{"compound": "HfAl₃", "space_group": "I4/mmm", "system": "Al3Ti-type structure", "method": "r²SCAN + defect scattering theory", "remark": "not checked against measurements; this defect holds the excess only below a site fraction of about 9e-05 at 400 °C; a host atom left its site as it relaxed; another form has nearly the same energy", "specific residual resistivity of excess Al present as Al_i, per at.% at low concentration [μΩ cm]": 22.6}
{"compound": "OsAl", "space_group": "Pm-3m", "method": "RPBE + defect scattering theory", "remark": "not checked against measurements; spin-orbit coupling would change it", "Δρ_0 per at.% excess Al, Al_Os antisite-compensated, dilute limit [μΩ cm]": 7.81}